Crystal  Symmetry  Functional  Result
K₂BaThSe₄  P2/m  r²SCAN+rVV10  E_hull 29 meV/atom; cohesive energy 4.61 eV atom⁻¹; density 4.77 g/cm3; heat of formation with spin-orbit effects included -1.958 eV atom⁻¹
CoSn₂ (cobalt distannide)  C2/m  DFT (r2SCAN)  average Co Bader charge -0.36 e; average Sn Bader charge 0.18 e
HfVGe  I4/mmm  DFT (r2SCAN)  Hf 5d projected DOS at the Fermi level (states/eV per Hf atom) 0.34; V 3d projected DOS at the Fermi level (states/eV per V atom) 0.51; Ge 4s projected DOS at the Fermi level (states/eV per Ge atom) 0.003; Ge 4p projected DOS at the Fermi level (states/eV per Ge atom) 0.080
C₂H₈NNaO₆P₂  P-1  r²SCAN+rVV10  elastic stiffness constant C11 80.1 GPa; elastic stiffness constant C12 19.7 GPa; elastic stiffness constant C13 25.4 GPa; elastic stiffness constant C22 48.7 GPa; elastic stiffness constant C23 14.4 GPa; elastic stiffness constant C33 51.4 GPa
SrAg₆P₂  P4/mmm  DFT (r2SCAN)  elastic stiffness constant C11 120 GPa; elastic stiffness constant C12 60.7 GPa; elastic stiffness constant C13 69.4 GPa; elastic stiffness constant C33 113 GPa; elastic stiffness constant C44 30.6 GPa; elastic stiffness constant C66 39.2 GPa
Cs2AgAsI6  Fm-3m  r²SCAN+rVV10 shifted to the HSE06 gap  refractive index extrapolated to infinite wavelength 2.80; electronic contribution to the dielectric constant 7.87; optical constant n at 589 nm 4.06; direct absorption onset at α = 1 μm⁻¹ 1.79 eV; calculated optical absorption onset relative to E_g 1.01 eV; direct absorption onset at α = 10 μm⁻¹ 1.96 eV
Y₂UPuO₈  Pmmm  r²SCAN+U  magnetic moment per atom 0.33 μB/atom
CaCdSbI  R-3m  hybrid DFT (HSE06)  calculated E_gap 1.39 eV
Sr3Pt2Si2  Immm  DFT (r2SCAN)  hyperbolic bandwidth 0.77 eV; average interband ε₂ between 800 and 2500 nm 31
LaHfNbIr2  I-4m2  DFT (r2SCAN)  ρλ product along the least favorable axis 34.2 ×10⁻¹⁶ Ω m²
C₈H₆EuNO₈  P-1  r²SCAN+rVV10  saturation magnetization 0.27 T
ZnTiN₂ (zinc titanium nitride)  Pna2₁  DFT (r2SCAN)  shear modulus 60.9 GPa; Young's modulus 163 GPa; Poisson's coefficient ν 0.34; density 4.90 g/cm3; hydrostatic bulk modulus 170 GPa; universal elastic anisotropy index 0.03
RbLaSiSe₄  P2₁  r²SCAN+rVV10  calculated min. direct gap 2.70 eV
Fe₂ZnGa  P4/mmm  DFT (r2SCAN)  DOS(E_F) 0.52 per eV per atom
Y₂In  P-62m  DFT (r2SCAN)  average Y Bader charge 1.24 e; average In Bader charge -2.48 e
CsK₂TlBr₄  P2/m  hybrid DFT (HSE06)  calculated E_gap 4.61 eV